Ag2BeGeO4 [I-4, #82] was studied in r2SCAN with spin–orbit coupling (remark: The undoped crystal's own electrons and holes change the coefficient by 10 μV/K or more up to 10¹⁹ per cm³ at 900 K, and the second set's often at heavier doping and lower temperature too. Those values, of which some even have their sign reversed, hang on the gap, and on giving electrons and holes the same relaxation time. r2SCAN usually makes a gap too narrow. HSE06 gives these bands a gap of 2.16 eV), where its undoped carriers of each sign (600 K) equals 1.2e+16 per cm³ and its undoped carriers of each sign (900 K) equals 5.8e+17 per cm³.
Ba3In2O5Te [P4/mmm, #123] was studied in r2SCAN with spin–orbit coupling (remark: The undoped crystal's own electrons and holes change the coefficient by 10 μV/K or more up to 10¹⁹ per cm³ at 300 K, up to 10²⁰ at 600 K and up to 10²⁰ at 900 K, and the second set's often at heavier doping and lower temperature too. Those values, of which some even have their sign reversed, hang on the gap, and on giving electrons and holes the same relaxation time. r2SCAN usually makes a gap too narrow. HSE06 gives these bands a gap of 0.42 eV), where its undoped carriers of each sign (300 K) equals 3.9e+18 per cm³, its undoped carriers of each sign (600 K) equals 1.4e+19 per cm³ and its undoped carriers of each sign (900 K) equals 3e+19 per cm³.